Calculated properties

We ran ωB97M-V/SMD//B3LYP-D4 with no outer waters on aqueous [YF5(H2O)]²⁻ (octahedral, singlet) and found that its minimum Y–F Wiberg bond order is 0.49, its greatest Wiberg index W(Y–F) is 0.55 and its WBI(Y–OH₂) is 0.24.
We ran ωB97M-V/SMD//B3LYP-D4 with no outer waters on YF4(OH)(H2O)2²⁻ (aq) (spin singlet, pentagonal-bipyramidal coordination) and found that its minimum Y–F Wiberg bond order is 0.40, its greatest Wiberg index W(Y–F) is 0.53, its Wiberg index for the yttrium–hydroxide bond is 0.56, its smallest Wiberg bond order among the Y–OH2 bonds is 0.17 and its highest Wiberg bond index (WBI) between Y and a coordinated water molecule is 0.18.
We ran ωB97M-V/SMD//B3LYP-D4 with no outer waters on aqueous [YF3(H2O)4] (capped octahedral, singlet) and found that its minimum Y–F Wiberg bond order is 0.54, its greatest Wiberg index W(Y–F) is 0.56, its smallest Wiberg bond order among the Y–OH2 bonds is 0.25 and its highest Wiberg bond index (WBI) between Y and a coordinated water molecule is 0.27.